Calculated properties

Sr2CuNi2O5 (space group Cmmm) by PBE+U -> formation energy from the elements -1.8 eV atom⁻¹
Ti2CoAuP2 (space group Pmn21) by PET-OMat-S (machine-learned potential) -> formation energy from the elements -0.7 eV atom⁻¹
Ga$_{2}$MnSe$_{4}$ (space group #121) by PET-OMat-S (machine-learned potential) -> formation energy from the elements -0.6 eV atom⁻¹
ZrO$_{2}$ (space group #137) by GGA-PBE -> formation energy from the elements -3.4 eV atom⁻¹ [experimental value: ZrO2 (monoclinic, P21/c): formation enthalpy = -261.5 kcal/mol (298 K)]
SnSiS4 (space group P-3m1) by GGA-PBE -> formation energy from the elements 0.2 eV atom⁻¹
TaAlPb$_{2}$O$_{6}$ (space group #225) by GGA-PBEsol -> formation energy from the elements -2.3 eV atom⁻¹
WMo$_{2}$Se$_{9}$ (space group #164) by r²SCAN -> formation energy from the elements 0.2 eV atom⁻¹
CdPbSb$_{4}$O$_{12}$ (space group #162) by SevenNet-l3i5 (machine-learned potential) -> formation energy from the elements -1.4 eV atom⁻¹
CdSiCTe (space group P3m1) by BLYP (remark: doubtful: it includes the strain energy of another functional's geometry) -> formation energy from the elements 0.6 eV atom⁻¹
CuNi (space group #65) by SevenNet-l3i5 (machine-learned potential) -> formation energy from the elements 0.1 eV atom⁻¹
CuCo (space group #187) by r²SCAN (remark: doubtful: it includes the strain energy of another functional's geometry) -> formation energy from the elements 0.1 eV atom⁻¹
Co$_{3}$PtRu$_{2}$Ta$_{2}$ (space group #12) by MACE-MPA-0 (machine-learned potential) -> formation energy from the elements -0.3 eV atom⁻¹
GeSSe (space group #156) by revTPSS (remark: doubtful: it includes the strain energy of another functional's geometry) -> formation energy from the elements -0.2 eV atom⁻¹
Ga$_{4}$InAs$_{5}$ (space group #160) by MACE-MPA-0 (machine-learned potential) -> formation energy from the elements -0.3 eV atom⁻¹
hexagonal FeGe (space group #191), FM state by GGA-PBEsol (remark: doubtful: it includes the strain energy of another functional's geometry) -> formation energy from the elements -0.2 eV atom⁻¹
HfWZr2S8 (space group C2/m) by RPBE (remark: doubtful: it includes the strain energy of another functional's geometry) -> formation energy from the elements -1.2 eV atom⁻¹
NiAs-type CoAs by LDA (remark: doubtful: it includes the strain energy of another functional's geometry) -> formation energy from the elements -0.3 eV atom⁻¹ [experimental value: CoAs (CoP type, Pnma): formation enthalpy = -0.295 eV/atom (298 K)]
ZnHgTe$_{2}$ (space group #156) by LDA -> formation energy from the elements -0.3 eV atom⁻¹
InNaS$_{2}$ (space group #166) by GGA-PBE -> formation energy from the elements -0.9 eV atom⁻¹
Nb5FeRh10C4 (space group P4/m) by GGA-PBE -> formation energy from the elements 0.1 eV atom⁻¹
Sr2HfSnO6 (space group P4/mmm) by GGA-PBE -> formation energy from the elements -2.8 eV atom⁻¹
ZnGd (space group Pm-3m) by LDA -> formation energy from the elements -0.4 eV atom⁻¹
Co$_{4}$BaAs$_{6}$ (space group #15) by GGA-PBE -> formation energy from the elements -0.2 eV atom⁻¹
AgLuCs$_{2}$I$_{6}$ (space group #225) by PET-OMAD-S+D3(BJ) (machine-learned potential) -> formation energy from the elements -1.4 eV atom⁻¹
Ga$_{3}$P$_{2}$As (space group #164) by GGA-PBEsol -> formation energy from the elements -0.1 eV atom⁻¹
CSi$_{2}$N$_{4}$ (space group #11) by GGA-PBE (remark: doubtful: it includes the strain energy of another functional's geometry) -> formation energy from the elements -0.4 eV atom⁻¹
Na$_{6}$SbBi (space group #187) by LDA -> formation energy from the elements -0.4 eV atom⁻¹
SnCuSc$_{2}$N$_{4}$ (space group #187) by LAK (remark: doubtful: it includes the strain energy of another functional's geometry) -> formation energy from the elements -0.6 eV atom⁻¹
Al3In2N5 (space group R-3m) by MACE-MPA-0 (machine-learned potential) -> formation energy from the elements -0.5 eV atom⁻¹
HfAl$_{2}$CaO$_{6}$ (space group #155) by MACE-MPA-0+D3(BJ) (machine-learned potential) -> formation energy from the elements -3.3 eV atom⁻¹
GeSi$_{3}$O$_{8}$ (space group #42) by r²SCAN -> formation energy from the elements -2.7 eV atom⁻¹
NbTe$_{2}$, nanosheet by SevenNet-l3i5 (machine-learned potential) -> formation energy from the elements -0.4 eV atom⁻¹